Relaxed structures from a DFT study of interstitial H in amorphous InGaZnO4 of low density (5.53 g/cm³)

They can include metastable forms and reference structures, such as a clean host or a free molecule. Learned potentials proposed many of the starting structures, and made any amorphous part.

A periodic cell (24 Ga, 24 In, 96 O and 24 Zn atoms), relaxed in r2SCAN:
168
Lattice="13.0894 0 0 0 13.0894 0 0 0 13.0894" pbc="T T T"
O 7.685 2.2 0.04
Ga 9.455 2.501 0.049
In 1.163 0.274 0.07
Ga 4.08 0.86 0.175
Zn 3.671 4.204 0.221
O 9.766 6.948 0.248
O 8.05 9.59 0.166
O 9.602 4.354 0.28
In 9.762 10.859 0.342
O 11.641 12.049 0.324
In 12.997 10.36 0.553
O 1.801 3.687 0.746
O 4.676 2.534 0.773
Zn 11.453 7.659 0.819
O 4.27 10.453 0.825
O 12.952 6.252 0.966
O 5.393 7.998 0.994
Zn 5.777 11.686 1.033
Ga 6.485 2.131 1.32
O 2.944 0.079 1.416
O 1.446 8.994 1.355
Zn 2.585 10.988 1.436
O 10.387 1.878 1.506
O 11.242 9.511 1.54
O 0.106 1.192 1.579
Zn 7.268 8.641 1.583
O 4.218 5.295 1.921
O 6.04 0.421 1.988
In 9.274 5.711 1.971
O 9.288 12.087 1.97
Ga 1.005 2.691 2.091
Ga 5.603 6.512 2.084
O 7.44 6.691 2.139
O 0.83 11.551 2.073
In 11.228 0.053 2.173
O 6.551 10.471 2.368
Zn 4.731 9.336 2.461
O 12.678 3.742 2.714
O 6.251 3.221 2.814
Zn 4.23 3.435 2.781
Ga 10.991 2.914 2.905
In 12.836 5.792 3.016
O 10.944 6.869 2.966
Ga 8.055 11.318 3.061
Zn 2.661 0.399 3.311
O 2.363 2.366 3.327
Zn 1.635 8.686 3.257
O 3.108 9.948 3.343
O 9.805 4.214 3.376
O 1.475 6.784 3.592
O 4.88 7.468 3.615
In 11.082 9.725 3.6
Zn 3.301 6.133 3.731
O 8.967 9.845 3.654
O 11.633 11.747 3.744
Ga 5.838 0.234 3.775
Ga 0.353 11.489 3.812
O 11.307 1.413 3.945
O 7.384 12.475 4.333
O 4.217 12.759 4.304
O 0.255 9.681 4.418
O 3.843 4.2 4.548
Ga 6.615 3.19 4.597
O 1.601 12.459 4.705
Ga 10.867 6.81 4.876
O 5.778 1.605 5.11
O 8.227 2.432 5.103
O 7.364 7.8 5.077
In 3.532 10.932 5.098
Zn 2.308 3.133 5.157
O 12.397 5.809 5.17
Ga 5.545 8.128 5.248
O 10.555 8.581 5.319
Ga 8.677 9.028 5.279
O 5.351 9.931 5.436
O 6.398 4.765 5.471
O 9.38 6.031 5.5
In 9.395 4.023 5.579
O 3.17 6.481 5.722
Ga 11.355 1.3 5.773
Zn 1.255 6.389 5.763
In 8.034 0.534 5.931
Ga 4.586 5.245 5.953
O 11.061 3.095 6.206
Ga 0.727 9.662 6.289
O 9.977 0.303 6.507
O 1.284 4.316 6.528
O 2.527 9.774 6.521
In 4.552 0.846 6.614
O 2.721 1.851 6.576
In 7.546 6.27 6.588
O 5.496 6.935 6.732
O 8.263 10.108 6.664
O 12.854 1.199 6.802
O 0.365 7.927 6.763
In 1.405 13.053 6.752
Zn 6.451 10.662 6.892
O 3.434 12.222 6.944
O 13.064 11.207 6.997
O 6.484 12.728 7.107
In 12.441 4.172 7.202
O 8.573 4.548 7.621
O 4.306 4.581 7.66
Zn 2.534 3.626 7.822
Ga 12.241 7.629 8.044
O 11.61 5.898 8.087
O 8.501 7.388 8.06
Zn 4.383 6.585 8.281
Zn 9.007 9.259 8.252
O 5.345 9.801 8.328
In 3.456 10.649 8.319
In 11.557 11.235 8.43
Zn 9.626 0.347 8.463
O 11.084 9.015 8.501
O 5.029 1.419 8.696
O 8.077 1.479 8.652
O 9.467 11.383 8.741
Ga 6.586 0.413 8.847
O 1.405 0.188 8.909
Zn 12.858 1.309 8.896
In 9.657 5.942 8.905
O 12.281 3.15 9.117
Zn 8.066 3.39 9.141
Zn 4.886 3.431 9.181
O 11.324 0.184 9.276
O 2.79 6.635 9.312
O 1.833 10.054 9.399
O 2.989 3.113 9.585
O 0.023 7.576 9.737
Zn 1.907 8.263 9.806
Ga 5.993 8.911 9.802
In 3.059 1.094 9.919
O 6.46 4.133 9.929
O 5.54 7.108 9.905
O 7.803 9.223 10.049
O 3.651 12.114 10.019
O 6.658 12.172 10.078
O 9.585 4.293 10.319
O 12.296 10.916 10.375
In 1.164 11.71 10.508
Ga 11.206 3.333 10.608
Zn 12.932 5.91 10.586
In 8.492 11.167 10.562
O 10.256 6.949 10.714
In 11.63 8.895 10.667
Ga 6.189 5.649 10.921
Ga 3.18 6.235 11.063
Ga 5.115 11.713 11.063
O 5.269 9.882 11.21
O 0.172 0.448 11.317
In 11.256 13.024 11.452
O 12.042 4.635 11.632
O 10.002 9.763 11.553
O 10.55 1.998 11.679
O 7.752 6.221 11.675
O 4.52 5.242 11.818
O 1.494 5.773 11.761
O 2.939 7.978 11.792
In 8.625 8.169 11.823
Ga 9.595 5.535 11.94
O 9.319 12.397 11.938
O 2.812 1.142 11.981
O 12.653 8.562 12.449
O 1.476 11.326 12.55
O 5.323 12.759 12.555
Zn 4.373 8.967 12.68
Zn 0.358 4.588 12.979
In 1.3 7.509 13.073

A periodic cell (24 Ga, 1 H, 24 In, 96 O and 24 Zn atoms, charge +1), relaxed in r2SCAN:
169
Lattice="13.0894 0 0 0 13.0894 0 0 0 13.0894" pbc="T T T"
In 1.108 0.22 0.097
O 7.685 2.316 0.143
Ga 9.47 2.515 0.071
Ga 4.033 0.819 0.202
Zn 3.59 4.081 0.161
O 9.754 6.955 0.238
O 7.97 9.59 0.154
O 9.731 4.36 0.254
In 9.719 10.816 0.34
O 11.598 12.01 0.332
In 12.979 10.295 0.534
O 4.656 2.46 0.793
O 1.783 3.591 0.786
Zn 11.473 7.589 0.83
O 4.273 10.47 0.836
O 5.359 7.982 0.93
O 13.005 6.189 1.014
Zn 5.803 11.682 1.094
Ga 6.443 2.118 1.372
O 1.488 8.907 1.366
Zn 2.576 10.979 1.444
O 2.926 0.029 1.463
O 10.425 1.87 1.5
O 11.224 9.47 1.508
Zn 7.248 8.627 1.592
O 0.127 1.104 1.675
O 4.194 5.26 1.853
In 9.3 5.708 1.94
Ga 5.598 6.463 1.955
O 9.248 12.065 1.982
O 6.157 0.382 2.084
Ga 1.005 2.626 2.141
O 7.423 6.66 2.077
O 0.806 11.453 2.064
In 11.194 0.015 2.188
Zn 4.692 9.309 2.414
O 6.545 10.428 2.429
Zn 4.145 3.458 2.835
O 12.715 3.688 2.802
Ga 11.002 2.89 2.922
O 6.107 3.195 2.878
O 10.988 6.851 2.96
In 12.895 5.753 3.05
Ga 8.059 11.294 3.111
Zn 1.639 8.662 3.275
Zn 2.688 0.38 3.357
O 2.435 2.372 3.352
O 9.838 4.232 3.358
O 3.117 9.926 3.37
Zn 3.294 6.099 3.479
O 4.835 7.425 3.517
In 11.114 9.685 3.564
O 9.002 9.818 3.645
O 1.546 6.765 3.799
Ga 0.357 11.441 3.808
O 11.642 11.704 3.751
Ga 5.869 0.21 3.853
O 11.255 1.362 3.941
O 0.286 9.637 4.438
O 4.237 12.755 4.367
O 7.339 12.322 4.521
Ga 6.575 3.223 4.634
O 3.639 4.511 4.584
O 1.626 12.372 4.711
Ga 10.912 6.773 4.872
O 7.498 7.703 4.926
O 8.229 2.479 4.995
Ga 5.735 8.111 4.992
In 3.524 10.912 5.122
O 5.831 1.584 5.194
Zn 2.263 3.166 5.16
O 12.419 5.757 5.152
Ga 8.791 8.935 5.246
O 10.643 8.553 5.298
O 5.357 9.864 5.408
In 9.416 4.034 5.545
O 6.335 4.796 5.46
O 9.442 6.044 5.592
Ga 11.287 1.222 5.763
Zn 1.195 6.279 5.868
In 7.951 0.712 6.018
Ga 4.48 5.267 6.148
O 11.036 3.029 6.166
Zn 6.701 10.957 6.241
Ga 0.728 9.577 6.312
O 9.883 0.255 6.478
O 2.584 1.716 6.469
O 1.207 4.189 6.544
In 7.492 6.222 6.543
O 5.402 6.98 6.46
O 2.588 9.583 6.524
In 4.475 0.89 6.648
O 8.252 9.967 6.614
O 2.939 6.369 6.718
O 12.755 1.063 6.821
O 0.326 7.875 6.812
In 1.34 12.976 6.755
O 3.408 12.154 6.95
O 13.074 11.104 7.039
Zn 3.784 8.029 7.147
O 6.419 12.711 7.085
In 12.384 4.053 7.25
O 4.373 3.863 7.304
O 8.557 4.474 7.585
Zn 2.494 3.417 7.771
O 11.568 5.824 8.047
O 8.34 7.287 8.092
Ga 12.217 7.543 8.101
Zn 8.859 9.159 8.276
Zn 9.587 0.18 8.427
O 4.745 9.17 8.42
O 8.036 1.391 8.525
H 2.726 6.255 8.495
O 10.999 8.884 8.527
In 3.431 10.76 8.469
In 11.515 11.055 8.474
O 4.964 1.313 8.739
O 9.398 11.233 8.73
Ga 6.533 0.343 8.842
O 1.377 0.121 8.928
Zn 12.773 1.177 8.894
In 9.624 5.886 8.864
O 12.228 3.014 9.099
Zn 8.067 3.317 9.091
Zn 4.872 3.385 9.111
O 11.264 0.022 9.292
O 2.449 6.415 9.436
O 1.747 10.059 9.365
O 2.95 3.084 9.578
O 13.081 7.49 9.791
O 6.459 4.044 9.89
Zn 1.806 8.306 9.949
Ga 5.775 8.713 9.883
In 2.99 1.079 9.973
O 7.602 9.111 10.04
O 3.652 12.123 10.101
O 6.627 12.107 10.068
O 9.607 4.263 10.316
O 5.266 6.98 10.332
O 12.229 10.755 10.422
Zn 0.398 5.723 10.464
In 1.034 11.656 10.528
Ga 11.25 3.34 10.631
In 8.424 11.046 10.561
O 10.125 6.928 10.689
In 11.538 8.718 10.723
Ga 6.185 5.462 11.011
Ga 3.482 6.328 11.05
Ga 5.124 11.722 11.132
O 5.209 9.897 11.201
O 0.101 0.382 11.339
O 12.31 4.593 11.473
O 9.907 9.679 11.538
In 11.168 13.006 11.476
O 10.542 1.996 11.686
O 7.715 6.123 11.742
O 2.911 8.047 11.679
In 8.503 8.115 11.832
O 4.544 5.053 11.878
Ga 9.551 5.52 11.913
O 1.778 5.721 11.915
O 9.246 12.323 11.921
O 2.747 1.104 12.031
O 12.665 8.483 12.471
O 1.453 11.282 12.556
O 5.338 12.764 12.617
Zn 4.324 9.005 12.667
Zn 0.413 4.556 12.977
In 1.342 7.445 13.065

A periodic cell (24 Ga, 1 H, 24 In, 96 O and 24 Zn atoms, charge +1), relaxed in HSE06:
169
Lattice="13.0894 0 0 0 13.0894 0 0 0 13.0894" pbc="T T T"
In 1.104 0.217 0.09
Ga 9.458 2.513 0.081
Ga 4.02 0.815 0.192
O 7.682 2.299 0.177
Zn 3.619 4.085 0.168
O 9.702 4.356 0.242
O 9.753 6.937 0.223
O 8.008 9.559 0.156
In 9.715 10.815 0.33
O 11.58 12.003 0.334
In 12.963 10.299 0.55
O 4.658 2.448 0.779
O 1.802 3.592 0.785
Zn 11.458 7.586 0.848
O 4.262 10.471 0.846
O 5.36 7.987 0.946
O 13.025 6.204 1.014
Zn 5.777 11.691 1.104
Ga 6.426 2.103 1.386
O 1.47 8.921 1.363
Zn 2.557 10.974 1.435
O 2.918 0.03 1.457
O 10.435 1.866 1.493
O 11.222 9.472 1.532
Zn 7.243 8.621 1.58
O 0.133 1.112 1.651
O 4.213 5.258 1.867
In 9.29 5.683 1.923
Ga 5.602 6.47 1.966
O 9.254 12.056 1.975
O 6.146 0.374 2.1
Ga 1.012 2.628 2.128
O 7.425 6.638 2.067
O 0.792 11.456 2.071
In 11.19 0.017 2.18
Zn 4.685 9.318 2.42
O 6.552 10.427 2.418
O 12.718 3.694 2.773
Ga 11.013 2.89 2.91
O 6.083 3.155 2.907
Zn 4.135 3.468 2.861
O 10.971 6.79 2.916
In 12.904 5.752 3.036
Ga 8.048 11.309 3.1
O 9.819 4.201 3.343
Zn 1.622 8.673 3.273
Zn 2.685 0.38 3.357
O 2.421 2.374 3.36
O 3.112 9.924 3.384
Zn 3.303 6.107 3.491
O 4.847 7.427 3.523
In 11.093 9.736 3.569
O 8.997 9.856 3.667
O 11.647 11.727 3.749
O 1.549 6.768 3.776
Ga 0.36 11.448 3.815
Ga 5.857 0.21 3.867
O 11.267 1.366 3.93
O 0.279 9.655 4.447
O 4.231 12.738 4.362
O 7.338 12.334 4.512
O 3.628 4.518 4.602
Ga 6.556 3.214 4.66
O 1.617 12.378 4.724
Ga 10.894 6.755 4.819
O 7.502 7.698 4.923
O 8.205 2.483 5.034
Ga 5.744 8.107 4.998
O 12.422 5.785 5.113
In 3.525 10.907 5.127
O 5.814 1.572 5.212
Zn 2.257 3.165 5.177
O 10.633 8.534 5.24
Ga 8.79 8.93 5.236
O 5.354 9.857 5.412
In 9.429 4.016 5.536
O 6.324 4.788 5.48
O 9.438 6.018 5.559
Ga 11.301 1.228 5.751
Zn 1.187 6.291 5.864
In 7.956 0.697 6.006
O 11.066 3.041 6.141
Ga 4.47 5.283 6.162
Ga 0.725 9.584 6.315
Zn 6.705 10.94 6.255
O 9.886 0.281 6.465
O 2.593 1.712 6.481
In 7.504 6.206 6.526
O 5.411 6.982 6.461
O 2.582 9.6 6.53
O 1.189 4.189 6.57
O 8.25 9.937 6.616
In 4.473 0.879 6.663
O 2.939 6.393 6.71
O 12.754 1.044 6.822
O 0.32 7.887 6.819
In 1.343 12.977 6.763
O 3.408 12.154 6.95
Zn 3.797 8.049 7.147
O 13.069 11.098 7.058
O 6.446 12.704 7.084
O 4.359 3.899 7.329
In 12.379 4.035 7.28
O 8.583 4.468 7.576
Zn 2.5 3.417 7.782
O 11.576 5.815 8.048
O 8.347 7.252 8.078
Ga 12.216 7.537 8.101
Zn 8.862 9.124 8.271
Zn 9.604 0.181 8.412
O 4.749 9.197 8.429
O 8.051 1.39 8.536
H 2.744 6.288 8.5
O 10.994 8.867 8.522
In 3.437 10.778 8.477
In 11.51 11.036 8.475
O 4.991 1.313 8.719
O 9.409 11.231 8.709
Ga 6.554 0.344 8.835
O 1.38 0.105 8.939
Zn 12.761 1.152 8.897
In 9.633 5.875 8.857
O 12.204 2.991 9.103
Zn 8.063 3.321 9.083
Zn 4.876 3.373 9.114
O 11.261 -0.001 9.312
O 2.472 6.452 9.436
O 1.785 10.084 9.405
O 2.958 3.047 9.584
O 13.078 7.495 9.791
O 6.459 4.059 9.889
Ga 5.78 8.73 9.885
In 2.991 1.059 9.973
Zn 1.802 8.321 9.96
O 7.611 9.112 10.032
O 3.721 12.149 10.069
O 6.668 12.123 10.074
O 9.616 4.272 10.318
O 5.266 7.005 10.341
O 12.238 10.71 10.391
Zn 0.382 5.737 10.482
In 8.452 11.04 10.533
In 0.995 11.65 10.536
Ga 11.247 3.34 10.642
O 10.123 6.924 10.677
In 11.533 8.706 10.723
Ga 6.179 5.48 10.999
Ga 3.481 6.354 11.057
Ga 5.163 11.737 11.123
O 5.236 9.914 11.208
O 0.077 0.361 11.349
O 12.33 4.566 11.474
O 9.91 9.677 11.524
In 11.148 13.028 11.491
O 10.527 2 11.692
O 7.71 6.139 11.726
O 2.91 8.06 11.699
In 8.521 8.113 11.82
O 4.541 5.076 11.871
Ga 9.532 5.521 11.906
O 1.769 5.757 11.912
O 9.252 12.301 11.908
O 2.733 1.077 12.022
O 12.647 8.496 12.479
O 1.419 11.286 12.557
O 5.33 12.767 12.616
Zn 4.34 9.019 12.667
Zn 0.436 4.573 12.983
In 1.325 7.473 13.06

A periodic cell (24 Ga, 1 H, 24 In, 96 O and 24 Zn atoms, charge +1), relaxed in r2SCAN:
169
Lattice="13.0894 0 0 0 13.0894 0 0 0 13.0894" pbc="T T T"
Ga 4.039 0.872 0.063
O 7.685 2.275 0.075
Ga 9.466 2.469 0.051
Zn 3.641 4.101 0.195
O 8.036 9.511 0.162
O 9.719 4.311 0.283
O 9.799 6.916 0.252
In 9.752 10.781 0.329
O 11.629 11.988 0.308
In 13.019 10.317 0.522
O 4.713 2.464 0.665
O 1.795 3.549 0.707
Zn 11.507 7.583 0.812
O 13.037 6.192 0.959
O 5.353 7.942 1.042
O 4.254 10.409 0.984
Zn 2.591 11.187 1.126
Zn 5.774 11.679 1.09
O 2.886 0.112 1.303
Ga 6.451 2.112 1.321
O 1.544 8.922 1.256
O 10.405 1.823 1.491
O 11.286 9.45 1.52
O 0.128 1.097 1.641
Zn 7.28 8.543 1.569
O 4.181 5.236 1.926
O 6.226 0.366 2.018
In 9.312 5.663 1.95
O 9.286 12.009 1.981
Ga 1.065 2.606 2.14
Ga 5.603 6.407 2.074
O 7.439 6.603 2.098
O 0.934 11.352 2.101
In 11.218 0.002 2.158
O 6.565 10.385 2.39
Zn 4.774 9.272 2.482
O 12.716 3.652 2.72
O 6.1 3.19 2.823
Ga 11.016 2.859 2.885
Zn 4.097 3.405 2.884
O 11.009 6.791 2.947
In 12.894 5.69 3.003
Zn 1.388 8.62 3.101
Ga 8.072 11.232 3.076
Zn 2.728 0.389 3.273
O 2.502 2.309 3.256
O 9.829 4.164 3.36
Zn 3.281 6.078 3.636
In 11.128 9.683 3.573
O 1.498 6.747 3.663
O 4.935 7.307 3.688
O 3.183 9.348 3.718
O 9.022 9.781 3.66
O 11.678 11.708 3.715
Ga 5.844 0.127 3.763
Ga 0.385 11.447 3.803
O 11.254 1.354 3.941
O 4.253 12.405 3.91
H 3.361 8.608 4.325
O 0.262 9.629 4.409
O 7.33 12.272 4.476
Ga 6.531 3.153 4.583
O 3.704 4.408 4.611
O 1.702 12.313 4.7
Ga 10.939 6.725 4.857
O 5.685 1.511 5.045
O 8.168 2.424 5.034
O 7.51 7.698 5.025
O 12.455 5.717 5.146
Ga 5.743 8.074 5.204
In 3.536 10.928 5.165
O 10.665 8.508 5.294
Ga 8.818 8.917 5.278
O 5.374 9.859 5.447
In 9.407 3.97 5.535
O 6.394 4.722 5.47
O 9.457 5.98 5.534
Ga 11.355 1.259 5.763
Zn 1.219 6.384 5.807
In 8.054 0.587 5.907
Zn 2.608 3.4 5.887
Ga 4.626 5.348 6.022
O 3.141 6.667 6.046
O 11.073 3.057 6.19
Ga 0.714 9.631 6.298
Zn 6.714 10.952 6.264
O 2.685 1.608 6.392
O 9.964 0.265 6.491
In 7.596 6.182 6.602
O 2.529 9.716 6.557
O 8.314 10.029 6.606
In 4.562 0.897 6.704
O 5.569 6.915 6.699
In 1.398 13.021 6.707
O 12.838 1.149 6.795
O 0.336 7.914 6.776
O 1.304 4.556 6.908
O 3.548 12.169 6.926
O 13.048 11.172 6.989
O 6.513 12.768 7.079
In 12.435 4.101 7.25
O 4.167 4.156 7.338
O 8.601 4.477 7.607
Zn 3.828 7.579 7.628
O 11.601 5.857 8.079
O 8.505 7.331 8.071
Ga 12.225 7.582 8.059
Zn 8.906 9.213 8.28
Zn 9.592 0.245 8.447
Zn 2.542 4.706 8.44
In 3.394 10.689 8.387
In 11.526 11.138 8.44
O 11.063 8.96 8.519
O 4.722 9.108 8.49
O 5.032 1.408 8.73
O 8.085 1.436 8.652
O 9.41 11.282 8.752
O 1.413 0.167 8.868
Ga 6.593 0.392 8.862
Zn 12.815 1.232 8.877
In 9.673 5.883 8.911
Zn 4.894 3.471 9.032
O 12.259 3.064 9.124
O 11.292 0.083 9.242
Zn 8.091 3.348 9.154
O 2.851 6.564 9.185
O 1.743 10.034 9.403
O 3.035 3.274 9.655
O 0.039 7.519 9.736
In 2.999 1.224 9.822
O 6.462 4.118 9.855
Zn 1.889 8.235 9.874
Ga 5.797 8.752 9.948
O 7.629 9.133 10.045
O 6.605 12.105 10.031
O 3.628 12.154 9.993
O 9.613 4.243 10.328
O 5.362 7.03 10.423
O 12.249 10.879 10.415
In 1.115 11.719 10.472
Ga 11.227 3.275 10.63
Zn 13.082 5.827 10.561
In 8.408 11.063 10.57
O 10.244 6.912 10.714
In 11.606 8.822 10.678
Ga 3.503 6.348 10.974
Ga 6.214 5.482 11.054
Ga 5.069 11.73 11.054
O 0.094 0.456 11.238
O 5.227 9.921 11.28
In 11.193 12.939 11.42
O 9.939 9.686 11.512
O 12.129 4.583 11.595
O 10.536 1.933 11.675
O 1.66 5.755 11.688
O 7.8 6.1 11.718
O 2.961 8.036 11.693
In 8.582 8.082 11.802
O 2.767 1.148 11.875
O 4.538 5.11 11.899
Ga 9.644 5.488 11.946
O 9.262 12.306 11.931
O 12.683 8.516 12.433
O 1.446 11.398 12.529
O 5.275 12.7 12.584
Zn 4.361 8.965 12.736
Zn 0.45 4.543 12.926
In 1.352 7.43 12.982
In 1.097 0.409 13.055

A periodic cell (24 Ga, 1 H, 24 In, 96 O and 24 Zn atoms, charge +1), relaxed in HSE06:
169
Lattice="13.0894 0 0 0 13.0894 0 0 0 13.0894" pbc="T T T"
Ga 4.028 0.882 0.035
O 7.688 2.267 0.107
Ga 9.46 2.47 0.064
Zn 3.667 4.114 0.217
O 9.787 6.904 0.249
O 8.069 9.485 0.167
O 9.696 4.312 0.275
In 9.747 10.783 0.315
O 11.612 11.981 0.305
In 13.003 10.322 0.541
O 4.717 2.461 0.639
O 1.809 3.559 0.71
Zn 11.489 7.578 0.831
O 4.256 10.454 0.932
O 13.05 6.209 0.971
O 5.349 7.97 1.093
Zn 2.573 11.19 1.091
Zn 5.776 11.723 1.058
O 2.887 0.112 1.275
Ga 6.433 2.112 1.327
O 1.519 8.94 1.268
O 10.415 1.825 1.491
O 11.282 9.453 1.537
O 0.127 1.11 1.601
Zn 7.292 8.526 1.561
O 4.193 5.238 1.95
In 9.298 5.643 1.943
O 6.212 0.372 2.026
O 9.298 12.007 1.968
In 11.221 0.008 2.143
Ga 1.07 2.606 2.122
Ga 5.592 6.43 2.121
O 7.431 6.587 2.104
O 0.929 11.373 2.097
Zn 4.801 9.369 2.448
O 6.574 10.421 2.356
O 12.725 3.659 2.705
O 6.077 3.162 2.845
Ga 11.031 2.862 2.881
Zn 4.082 3.407 2.918
O 10.993 6.743 2.915
In 12.9 5.691 3.001
Zn 1.412 8.622 3.119
Ga 8.07 11.253 3.059
O 2.496 2.288 3.235
Zn 2.726 0.37 3.252
O 9.821 4.143 3.35
In 11.105 9.724 3.57
Zn 3.272 6.059 3.661
O 1.5 6.746 3.661
O 4.917 7.276 3.744
O 3.228 9.364 3.682
O 9.008 9.81 3.664
O 11.685 11.722 3.701
Ga 5.831 0.121 3.766
Ga 0.389 11.447 3.799
O 11.274 1.358 3.932
O 4.247 12.391 3.917
H 3.478 8.59 4.209
O 0.264 9.641 4.407
O 7.332 12.285 4.459
Ga 6.524 3.146 4.597
O 3.684 4.393 4.641
O 1.696 12.306 4.711
Ga 10.923 6.716 4.818
O 7.504 7.69 5.03
O 5.69 1.495 5.059
O 8.159 2.438 5.06
O 12.453 5.747 5.118
Ga 5.741 8.065 5.23
O 10.649 8.5 5.237
In 3.536 10.912 5.17
Ga 8.807 8.913 5.258
In 9.428 3.96 5.53
O 6.379 4.71 5.487
O 9.454 5.963 5.514
O 5.377 9.852 5.456
Ga 11.368 1.267 5.751
Zn 1.208 6.388 5.823
In 8.054 0.586 5.878
Zn 2.605 3.401 5.954
Ga 4.619 5.343 6.037
O 3.133 6.643 6.094
O 11.109 3.073 6.165
Ga 0.702 9.638 6.295
Zn 6.719 10.943 6.28
O 2.696 1.593 6.414
O 9.955 0.303 6.473
In 7.603 6.163 6.591
O 2.508 9.745 6.559
O 8.31 9.998 6.603
In 4.567 0.878 6.706
O 5.578 6.901 6.713
In 1.404 13.019 6.708
O 12.834 1.12 6.797
O 0.321 7.927 6.785
O 3.563 12.159 6.919
O 1.277 4.55 6.95
O 13.027 11.161 7.003
O 6.545 12.77 7.072
In 12.423 4.087 7.298
O 4.156 4.163 7.358
O 8.623 4.473 7.602
Zn 3.851 7.548 7.669
O 11.602 5.854 8.092
O 8.499 7.296 8.067
Ga 12.224 7.579 8.07
Zn 8.907 9.179 8.27
Zn 9.601 0.248 8.425
In 3.397 10.694 8.387
In 11.514 11.12 8.443
Zn 2.546 4.706 8.466
O 11.052 8.942 8.524
O 4.723 9.117 8.495
O 5.05 1.398 8.711
O 8.099 1.437 8.68
O 9.414 11.279 8.725
O 1.415 0.146 8.871
Ga 6.612 0.395 8.854
Zn 12.801 1.202 8.877
In 9.676 5.878 8.911
Zn 4.893 3.448 9.037
O 12.226 3.033 9.131
Zn 8.088 3.355 9.152
O 2.849 6.567 9.22
O 11.281 0.059 9.256
O 1.781 10.049 9.435
O 3.035 3.237 9.649
O 0.032 7.53 9.747
In 3.002 1.198 9.811
O 6.456 4.133 9.85
Zn 1.882 8.246 9.903
Ga 5.805 8.764 9.945
O 7.638 9.133 10.038
O 6.637 12.108 10.021
O 3.678 12.167 9.958
O 9.617 4.253 10.334
O 5.357 7.052 10.434
O 12.249 10.847 10.389
In 8.43 11.059 10.537
In 1.079 11.709 10.469
Ga 11.222 3.279 10.648
Zn 13.081 5.844 10.586
O 10.236 6.908 10.713
In 11.6 8.818 10.685
Ga 6.205 5.497 11.043
Ga 3.499 6.37 11.002
Ga 5.098 11.742 11.034
O 0.073 0.432 11.238
O 5.249 9.936 11.274
In 11.175 12.957 11.427
O 9.938 9.686 11.5
O 12.156 4.564 11.591
O 10.527 1.937 11.685
O 1.654 5.794 11.71
O 7.786 6.119 11.71
O 2.959 8.047 11.724
In 8.595 8.085 11.791
O 2.749 1.128 11.853
O 4.539 5.13 11.9
Ga 9.611 5.492 11.945
O 9.265 12.286 11.912
O 12.666 8.529 12.444
O 1.408 11.398 12.519
O 5.282 12.736 12.548
Zn 4.383 8.978 12.731
Zn 0.468 4.565 12.938
In 1.095 0.404 13.037
In 1.334 7.46 12.995
